We ran r²SCAN on CdGePAs (R3m) and found that its mean density of states in a window of roughly ±0.2 eV centred on EF is 0.314 states/eV per atom and its Fermi velocity averaged over the Fermi surface is 3.762 10⁵ m/s.